According to r2SCAN meta-GGA, ZrB2 (space group P6/mmm) (AlB2-type structure, in tension along [2-1-10], other stresses relaxed) (remark: past the first instability in r2SCAN) has a smallest boron–boron separation at maximum stress between atoms that were neighbours at zero strain of 1.72 Å, a max. B-B interatomic distance at max. stress (zero-strain neighbor list) of 2.22 Å, a smallest zirconium–boron separation at maximum stress between atoms that were neighbours at zero strain of 2.51 Å and a longest Zr-B distance at maximum stress among pairs that are neighbours in the undeformed lattice of 2.74 Å.